1. CuAu-ordered AgInSe2: LDA B0 61 GPa [experiment: AgInSe2 (chalcopyrite, I-42d): bulk modulus 42 GPa]